DFT results

Calculations on Mg on Al's site in Al8SbAs7 (space group F-43m) (an ordered alloy, on the 16e site with 3 As + 1 Sb neighbours at a mean 2.49 Å) with DD-RSH-CAM yield a nearest-neighbour distance d$_{NN}$ of Mg (neighbour: As), charge 0 of 2.53 angstrom, a Δr(Mg) from the lattice site, q = 0 of 0.12 angstrom, a nearest-neighbour distance d$_{NN}$ of Mg (neighbour: As), charge -1 of 2.54 angstrom and a Δr(Mg) from the lattice site, q = -1 of 0.10 angstrom.